compound & symmetry & functional & remark & result & lab value \\
\hline
Zr6FeGa2 & P-62m & r²SCAN & - & max. atomic moment 1.37 μB; spontaneous magnetization 0.00 T; absolute value of the spin polarization at EF 0.00 %; magnetic energy difference ΔE = E_other − EFM (lowest-energy other order) -11 meV per magnetic atom & - \\
NiV2O6 & P-1 & HSE & the magnetic order is undecided & max. atomic moment 1.70 μB; spontaneous magnetization 0.00 T; magnetic energy difference ΔE = E_other − EFM (lowest-energy other order) -1 meV per magnetic atom & - \\
SrAgHf7O16 & P1 & r²SCAN & the magnetic order is undecided & max. atomic moment 0.38 μB; spontaneous magnetization 0.04 T; magnetic energy difference ΔE = E_other − EFM (lowest-energy other order) 0.0 meV per magnetic atom & - \\
FeRu3O8 & Immm & r²SCAN & - & max. atomic moment 3.68 μB; spontaneous magnetization 0.21 T; absolute value of the spin polarization at EF 18 %; magnetic energy difference ΔE = E_other − EFM (lowest-energy other order) 36.9 meV per magnetic atom & - \\
Zn2Ta2VO8 & C2/c & HSE & - & max. atomic moment 2.21 μB; spontaneous magnetization 0.00 T; magnetic energy difference ΔE = E_other − EFM (lowest-energy other order) -54 meV per magnetic atom & - \\
Ca4MnF10 & I4/m & r²SCAN+U & the magnetic order is undecided & max. atomic moment 4.44 μB; spontaneous magnetization 0.30 T; magnetic energy difference ΔE = E_other − EFM (lowest-energy other order) 0.0 meV per magnetic atom & - \\
Sc3ZnGa2 & Cmcm & r²SCAN & - & max. atomic moment 0.20 μB; spontaneous magnetization 0.11 T; absolute value of the spin polarization at EF 10 %; magnetic energy difference ΔE = E_other − EFM (lowest-energy other order) 9 meV per magnetic atom & - \\
ordered Fe7Ga0.5Al0.5 & Cmmm & r²SCAN & - & max. atomic moment 2.85 μB; spontaneous magnetization 2.20 T; absolute value of the spin polarization at EF 38 %; magnetic energy difference ΔE = E_other − EFM (lowest-energy other order) 53 meV per magnetic atom & - \\
Sr2NiSi & Amm2 & r²SCAN & the magnetic order is undecided & max. atomic moment 0.17 μB; spontaneous magnetization 0.00 T; absolute value of the spin polarization at EF 0.00 %; magnetic energy difference ΔE = E_other − EFM (lowest-energy other order) -2 meV per magnetic atom & - \\
Ba2MnO3 & C2/c & r²SCAN+U & - & max. atomic moment 3.85 μB; spontaneous magnetization 0.00 T; magnetic energy difference ΔE = E_other − EFM (lowest-energy other order) -91 meV per magnetic atom & - \\
Mn3Si2Se6 & P-31c & r²SCAN+rVV10 & - & max. atomic moment 4.42 μB; spontaneous magnetization 0.24 T; magnetic energy difference ΔE = E_other − EFM (lowest-energy other order) -59 meV per magnetic atom & - \\
MgV4O8 & P-1 & r²SCAN+U & the magnetic order is undecided & max. atomic moment 1.41 μB; spontaneous magnetization 0.00 T; magnetic energy difference ΔE = E_other − EFM (lowest-energy other order) 0.0 meV per magnetic atom & - \\
Sc11Ga20RuO48 & P1 & r²SCAN & - & max. atomic moment 0.67 μB; spontaneous magnetization 0.01 T & - \\
Y5Co2Au & I4/mcm & r²SCAN & - & max. atomic moment 1.23 μB; spontaneous magnetization 0.00 T; absolute value of the spin polarization at EF 0.00 %; magnetic energy difference ΔE = E_other − EFM (lowest-energy other order) -32 meV per magnetic atom & - \\
CoGa15Si8Te8 & C2 & r²SCAN+rVV10 & - & max. atomic moment 1.65 μB; spontaneous magnetization 0.00 T; magnetic energy difference ΔE = E_other − EFM (lowest-energy other order) -19 meV per magnetic atom & - \\
Sr15Ni16CrO48 & P1 & r²SCAN+U & the magnetic order is undecided & max. atomic moment 2.41 μB; spontaneous magnetization 0.05 T; magnetic energy difference ΔE = E_other − EFM (lowest-energy other order) 0.0 meV per magnetic atom & - \\
Ca23Hf4TaO32 & Cmmm & r²SCAN & - & max. atomic moment 1.19 μB; spontaneous magnetization 0.00 T; magnetic energy difference ΔE = E_other − EFM (lowest-energy other order) -7 meV per magnetic atom & - \\
Sr4BiNbV6O22 & P1 & r²SCAN & the magnetic order is undecided & max. atomic moment 0.57 μB; spontaneous magnetization 0.05 T; magnetic energy difference ΔE = E_other − EFM (lowest-energy other order) 0.0 meV per magnetic atom & - \\
Er2V2O7 & Fd-3m & r²SCAN & 4f moments left out & max. atomic moment 0.83 μB; spontaneous magnetization 0.19 T; absolute value of the spin polarization at EF 100 %; magnetic energy difference ΔE = E_other − EFM (lowest-energy other order) 10 meV per magnetic atom & - \\
NaFeN & P6_3mc & r²SCAN & - & max. atomic moment 2.85 μB; spontaneous magnetization 0.00 T; magnetic energy difference ΔE = E_other − EFM (lowest-energy other order) -396 meV per magnetic atom & - \\
Ce2Ru3Ir3B4 & P2/m & r²SCAN & the magnetic order is undecided & max. atomic moment 0.72 μB; spontaneous magnetization 0.12 T; absolute value of the spin polarization at EF 54 %; magnetic energy difference ΔE = E_other − EFM (lowest-energy other order) 9 meV per magnetic atom & - \\
Cu8NiV7O32 & Cm & r²SCAN+U+rVV10 & - & max. atomic moment 0.69 μB; spontaneous magnetization 0.00 T; magnetic energy difference ΔE = E_other − EFM (lowest-energy other order) -5 meV per magnetic atom & - \\
ThMn2Si2 & I4/mmm & r²SCAN & - & max. atomic moment 3.36 μB; spontaneous magnetization 0.00 T; absolute value of the spin polarization at EF 0.00 %; magnetic energy difference ΔE = E_other − EFM (lowest-energy other order) -107 meV per magnetic atom & ordered moment 1.75 μB (tetragonal, for Mn) \\
GdCu6O8Cl & Fm-3m & r²SCAN+U & the magnetic order is undecided & max. atomic moment 6.84 μB; spontaneous magnetization 0.18 T; absolute value of the spin polarization at EF 100 %; magnetic energy difference ΔE = E_other − EFM (lowest-energy other order) -2 meV per magnetic atom & - \\